Calculated properties

Within r2SCAN+rVV10, cubic Tl4PaU3S12 (Im-3m, no. 229) is found to have a magnetization M of 0.00 μB per atom.

Within r2SCAN meta-GGA, tetragonal Zr8ZnC4 (I4/m, no. 87) is found to have a formation enthalpy of -0.65 eV/atom.

monoclinic FrSiS3 (Cc, no. 9) was studied in r2SCAN+rVV10, where its hull distance equals 0.0 meV atom⁻¹, its ρ equals 3.96 g/cm^3 and its ΔE_f with SOC equals -1.025 eV/atom.

CsCeCrO4 (Imma) was studied in HSE06 hybrid DFT, where its calculated minimum vertical gap between the valence and conduction bands equals 2.43 eV.